| crystal | space group | system | method | remark | result |
|---|---|---|---|---|---|
| InP (F-43m) with Sb on 1.56% of the P sites (3.1×10²⁰ cm⁻³) | - | periodic array of neutral dopants, at the undoped r2SCAN+rVV10 lattice, no spin-orbit coupling | TASK on r2SCAN geometries | the same calculation in HSE06 missed its lab check | computed dopant-induced band-gap change ΔEg between host-derived band edges -0.032 eV |
| Ru(0001), with a quarter layer of O in hcp hollows (2×2) | - | O atom (bonded to H and P; donating an H bond to O; one of 2 alike) of intact adsorbed BuPO3H2, coverage 0.57 per nm² | r2SCAN ΔSCF on r2SCAN+rVV10 geometries | its lab check passed, but had no case like this | O 1s binding energy (referenced to the Fermi level, calibrated to one measured line) 532.74 eV |
| bare NiSi(010), in the setting Pnma, whose b is the shortest axis | - | recoil ejection of Si from the surface, kick 25° from the outward normal at a random open azimuth to the Si atom, which has 4 Si-Ni and 1 Si-Si bonds to the surface and lies 0.01 Å below the highest atom, 1.13 nm² cell at 0 K, one trajectory after a recoil of 9.137 eV | r2SCAN molecular dynamics | - | potential energy change ΔV at 71.06 fs along the trajectory 5.39 eV; potential energy change ΔV at 90.51 fs along the trajectory 5.83 eV; potential energy change ΔV at 113 fs along the trajectory 6.03 eV |
| non-crystalline In–Ga–Zn oxide with [In]:[Ga]:[Zn] = 1:3:6 | - | O atom (bonded to 1 In and 3 Zn; 2.99 Å from the defect) at an O vacancy with one H 4.2 Å away (charge -1; as H on metal; the missing O was bonded to 1 Ga and 3 Zn; the metals nearest to the vacant site are Zn at 1.4 Å, Zn at 1.4 Å, Zn at 1.6 Å, Zn at 3.4 Å and Zn at 3.4 Å) | DFT (r2SCAN) | such values missed their lab check; a learned potential made the glass; metals trap two of the electrons, and in HSE06 such forms are almost never as stable as charge +1; the sign means little, as η is near 1 | ¹⁷O quadrupolar coupling constant C_Q -1.93 MHz; η (EFG) 0.98 |
| aqueous-phase rupture of the Si–Ge linkage in SiH(GeH3)(OH)-GeH3, a cluster mimicking SiGe, by HF2⁻ in the presence of NH4⁺ | - | associative mechanism, 3 additional explicit waters, preformed etchant complex at 1 mol/L | ωB97M-V/SMD//B3LYP-D4 | this method missed its lab check | Gibbs free energy of the reactant complex relative to the separated reactants at 25 °C 22.9 kJ/mol; relative Gibbs energy of TS1 (Si-F formation, 25 °C, separated reactants taken as zero) 56.7 kJ/mol; free energy of intermediate 1 (adduct) at 25 °C with respect to the separated reactants 35.1 kJ/mol; G(TS2) − G(separated reactants) for the Si–Ge bond-breaking step at 25 °C 55.6 kJ/mol; ΔG(IM2) relative to isolated reactants (bond cleaved, new group on central atom, T = 25 °C) 41.2 kJ/mol; ΔG(TS3, 3 H transfers) vs. separated reactants at 25 °C 46.4 kJ/mol |
| reaction ZrCpCl3* + H* → ZrCpCl2* + HCl* on Si-terminated ZrSi2(021) (axes c < a < b) | - | - | RPBE//rev-vdW-DF2 | the barrier may be too low, as DFT didn't follow the whole path | activation energy relative to the separately adsorbed reactants 1.59 eV |
| Si3N4 on polar GaN surfaces | - | N atom (bonded to 4 Ga at 1.93 to 1.98 Å; 3.1 Å from the defect's centre; 6.0 Å into the GaN from the interface at the N face (000-1) of GaN) at an N vacancy (charge +1; 6.0 Å into the GaN from the interface at the N face (000-1) of GaN) in a stack | hybrid DFT (HSE06) | one small model of the interface | ground-state intrinsic atomic orbital (IAO) charge on the nitrogen atom -0.84 e |
| rearranged form of α-cristobalite SiO2(101) with NH2, after adsorbing 0.6 HF per nm² | - | reaction HF(g) → HF(surface, split or whole), 1.63 nm² cell | rev-vdW-DF2//r2SCAN+rVV10 | not checked against measurements; the surface is metastable, as it has a lower form | average ΔE of reaction over the coverage range from zero to the present coverage -1.08 eV |
| Y diffusion along the Σ11 (113)[1-10] symmetric tilt grain boundary in fcc Rh | - | - | RPBE | the same calculation in r2SCAN missed its lab check | Q along [1-10] (formation + migration) 2.43 eV; Q along [33-2] (formation + migration) 2.89 eV; activation energy difference relative to bulk diffusion, along the easiest direction -0.47 eV; ΔQ + E_seg for the direction of lowest activation energy, with ΔQ = Qgb − Q_bulk -1.14 eV |
| InGaZnO4 | P2/m | W on In's site next to a vacancy of Ga, Ga and Zn ordered in rows, charge -1, spin 1/2, on the In site with 6 O at a mean 2.19 Å, about C1 symmetry, nucleus: Zn with 4 O at 1.96 to 2.01 Å, 3.62 Å from the atom with the most spin | PBEsol on HSE06 geometries | sensitive to the k-mesh | ⁶⁷Zn electric quadrupole coupling e²qQ/h 6.47 MHz; Voronoi atomic spin population ρ 0.002 electrons |
| Si(100)-(2×1) passivated with one F per dimer atom (two per dimer) | - | etch step (*O)(*Si)(*SiF)SiF + F(g) → (*O)(*SiF)SiF2 + *Si• (F• breaking the Si-Si back bond; O inserted in one of its back bonds), in-plane supercell area: 1.18 nm2 | r2SCAN+rVV10 | its electronic state is in doubt | length of the newly formed Si-F bond in the product 1.58 Å |
| a C dangling bond (backed by three Si, a C adatom over a second-layer C) with added F near the interface of SiO2 on the polar faces of 4H-SiC (model 2) | - | 0.4 Å into the amorphous SiO2 from interface 1, the Si face, (0001), of 4H-SiC against SiO2 | hybrid DFT (HSE06) | one site in one model | net magnetic moment (spin only) in charge state 0 0.00 Bohr magnetons; F–C bond length, the shortest bond of the F atom, in charge state 0 1.329 Å; IAO partial charge on F (charge state 0) -0.25 e |
| process H2O + Sn(OH)(CH3)2(OSn(OH)2(CH3)) → Sn(OH)2(CH3)2 + Sn(OH)3(CH3) in the aqueous phase | - | solutes in molecular (undissociated) form, 1 M in pure water, implicit solvation only | PBE0-D3(BJ)/SMD//B3LYP-D4 | checked against only a few measurements | ΔG at 25 °C -5.0 kJ/mol |
| the reaction TaF5* → TaF4* + F* on Si-terminated TaSi2(10-12) precovered with 15.7 F per nm² | - | 1.53 nm² cell | r2SCAN+rVV10//rev-vdW-DF2 | the same calculation in rev-vdW-DF2 missed its lab check on clean surfaces' barriers; the surface itself rearranges; the layer rearranges into a lower form than its reference; an adsorbed state may be short-lived; it may split as it lands; the layer has a lower arrangement that the search missed; counts from the reactant's rearranged layer; the search may have missed a lower arrangement of the layer; may include a further rebuilding of the surface | activation energy (Ea) relative to the adsorbed reactant state 0.64 eV |
| N-modified Cu(110) (1.4 N nm⁻² added to the bare surface) | - | recoil ejection of N from the surface, 4.789 eV primary knock-on atom N in the topmost position, 5 N–Cu bonds to the slab, directed along the normal toward vacuum, 0.72 nm² cell, 0 K, one simulation | r2SCAN molecular dynamics | - | force pulling the N atom back toward the surface at 6.83 fs 2.76 eV/Å; force pulling the N atom back toward the surface at 14.98 fs 3.23 eV/Å; force pulling the N atom back toward the surface at 26.64 fs 1.47 eV/Å; force pulling the N atom back toward the surface at 40.11 fs 0.69 eV/Å; force pulling the N atom back toward the surface at 62.56 fs 0.26 eV/Å |
| Aurivillius-phase Ta2Bi2SrO9 | Cmc2_1 | substitutional aluminum on the strontium site, μi = μi(pure element) for every species | rev-vdW-DF2 with HSE06 band edges | not checked against measurements | ΔHf (EF = E_VBM + Eg/2) 1.99 eV; q minimizing the formation energy E_f(q) at EF = Eg/2 above the VBM 1 e |
| Pd2Si | P-62m | vacancy-assisted platinum migration, replacing palladium, with a palladium-site vacancy as its partner | RPBE on r2SCAN geometries | the same calculation in r2SCAN missed its lab check | extrinsic diffusion activation energy (fixed vacancy concentration) 0.88 eV |
| perovskite SrHfO3 with 1 Sr replaced by Cd in a supercell of 8 formula units | - | space group P-4m2, zero stress, pseudocubic axes with a ≤ b ≤ c | DFT (PBEsol) | the same calculation in r2SCAN+rVV10 missed its lab check | polar soft-mode frequency ωSM along a 44 cm-1; b-axis soft-mode frequency 44 cm-1; soft-mode frequency ωs in the c direction 42 cm-1; soft-mode share of the a-axis lattice permittivity 0.18; relative contribution of the soft mode to the lattice dielectric constant along b 0.18; soft-mode fraction of the ionic dielectric constant along c 0.56 |
| zinc-blende GaAs | F-43m | Ga on As's site next to Zn on Ga's site, in its lowest form at each charge | DD-r2SCAN | - | P_min (q = 0), lowest principal value of the elastic dipole tensor Pij (P > 0 for expansion) -1.7 eV; P2 (q = 0), elastic dipole tensor eigenvalue with P1 ≤ P2 ≤ P3 (positive for expansion) 3.0 eV; largest eigenvalue of the defect force-dipole tensor at charge 0 (positive when the defect expands the lattice) 8.2 eV |
| bare anatase TiO2(001) surface | - | etch step CH3F(g) → CH3 (on 1 O) + F (on 1 Ti), with the surface's Ti-O parted (CH3F breaking its C-F bond), in-plane supercell area: 1.28 nm2 | r2SCAN+rVV10 | the saddle covers only a later part of the step; the surface is metastable, as it has a lower form | interatomic F-C distance in the activated complex (bond cleaved by the reaction) 1.99 Å; lower bound on the imaginary-mode wavenumber of the transition state 572 cm-1 |
| zinc-blende GaP | - | defect pair of a phosphorus vacancy defect and substitutional magnesium on the gallium site, charge -3, spin 1/2, about Cs symmetry, nucleus: P with 4 Ga at 2.35 to 2.51 Å, 2.51 Å from the atom with the most spin, mean of 2 alike | r2SCAN on HSE06 geometries | - | Voronoi atomic spin population ρ 0.084 electrons |
| the gas-phase abstraction Al(CH3CH(CH3)O)(CH3)2 + Br → Al(CH3CH(CH3)O)(CH2)(CH3) + HBr | - | - | transition-state theory with Eckart tunneling on PBE0-D3(BJ)//ωB97X-D3(BJ) | the pair may be trapped as a complex | common logarithm of the high-pressure limiting rate coefficient in cm³ molecule⁻¹ s⁻¹ at 100 °C -15.9; common logarithm of the high-pressure limiting rate coefficient in cm³ molecule⁻¹ s⁻¹ at 200 °C -15.0; common logarithm of the high-pressure limiting rate coefficient in cm³ molecule⁻¹ s⁻¹ at 300 °C -14.4; common logarithm of the high-pressure limiting rate coefficient in cm³ molecule⁻¹ s⁻¹ at 400 °C -14.0 |
| monoclinic HfO2 | - | defect pair of a copper interstitial defect and substitutional nitrogen on the oxygen site, defect charge 0, O site with CN = 4, host d(O–Hf) = 2.14–2.25 Å | DFT (r2SCAN) | such values missed their lab check, which had only other elements; the frozen core may make Hf's shifts 10 to 20% too large | initial-state Hf 4f core-level shift ΔEB with respect to the perfect crystal for the atom at 2.2 Å from the defect centre -0.32 eV; initial-state ΔEB(Hf 4f), defective minus perfect crystal, for a single atom 2.3 Å from the defect centre (lower signed value of 2 site types there) -0.25 eV; Hf 4f BE shift vs. defect-free bulk in the initial-state approximation (single atom 2.3 Å from the defect centre, higher-valued of 2 environments at this distance) -0.10 eV; initial-state Hf 4f core-level shift ΔEB with respect to the perfect crystal for the atom at 3.1 Å from the defect centre -0.14 eV; initial-state Hf 4f core-level shift ΔEB with respect to the perfect crystal for the atom at 3.6 Å from the defect centre 0.14 eV |
| hydroxylated (010) surface of β-Ga2O3 with terminal and bridging OH densities of 5.8 and 5.8 nm⁻², respectively | - | reaction OH* + EtOH → OEt* + H2O (surface group's replacement), 1.37 nm² simulation cell | HSE06-D3(BJ)//r2SCAN+rVV10 | not checked against measurements | adsorption energy of the reactant before it reacts (negative values mean binding) -0.95 eV; ΔE_rxn from the separated reactants to the separated products -0.10 eV; E_rxn with the gaseous product still adsorbed, relative to the separated reactants -0.69 eV; energy of desorption of the gaseous product 0.59 eV |